Calculated properties

scalar-relativistic r²SCAN run on Ca + Zn system (two neutral atoms in free space), μ < 0 if Zn is δ−, lowest-energy electronic solution found finished: μ(R = 0.5 Å) = 0.47 D, μ(R = 0.6 Å) = -3.71 D, μ(R = 0.7 Å) = -4.62 D, μ(R = 0.8 Å) = -5.28 D, μ(R = 0.9 Å) = -5.90 D, μ(R = 1 Å) = -6.40 D
PBE0-D3(BJ) run on gaseous In(tBu)3 finished: μ = 0.13 D, energy of the highest-lying occupied molecular orbital = -5.92 eV, computed E_LUMO − E_HOMO = 4.85 eV, ZPE correction to the electronic energy = 946.5 kJ/mol, S°(298 K) = 591 J/(mol K), harmonic IR peak position of the most intense band = 2979 cm⁻¹